Formula	Symmetry	Method	Smallest direct bandgap in single-shot GW (G₀W₀) with spin–orbit effects [eV]	Calculated difference between the direct and fundamental band gaps (G0W0+SOC) [eV]
Tl3AsSe3	R3m	G0W0@r2SCAN (with r2SCAN's spin-orbit coupling added)	1.26	0.00
Ca4TeS3	R3m	G0W0@r2SCAN (with r2SCAN's spin-orbit coupling added)	3.53	0.00
barium zincate	P3_121, no. 152	G0W0@r2SCAN (with r2SCAN's spin-orbit coupling added)	4.40	0.02
GaSbSe3	Pnma, no. 62	G0W0@r2SCAN (with r2SCAN's spin-orbit coupling added)	1.78	0.26
Hg2CsBr5	P2_1/m, no. 11	G0W0@r2SCAN (with r2SCAN's spin-orbit coupling added)	3.83	0.00
HfZnN2	P3m1, no. 156	G0W0@r2SCAN (with r2SCAN's spin-orbit coupling added)	3.66	0.34
Bi2BaO4	C2/m, no. 12	G0W0@r2SCAN (with r2SCAN's spin-orbit coupling added)	4.05	0.03
GaYS3	Ama2, no. 40	G0W0@r2SCAN (with r2SCAN's spin-orbit coupling added)	3.46	0.00
Zn2MgSe3	Imm2, no. 44	G0W0@r2SCAN (with r2SCAN's spin-orbit coupling added)	3.13	0.00
NbSiO4	Pmmn	G0W0@r2SCAN (with r2SCAN's spin-orbit coupling added)	2.97	0.49
InGeTe3	P-31m, no. 162	G0W0@r2SCAN (with r2SCAN's spin-orbit coupling added)	1.13	0.21
alpha-bismuth trioxide	P2_1/c, no. 14	G0W0@r2SCAN (with r2SCAN's spin-orbit coupling added)	3.41	0.14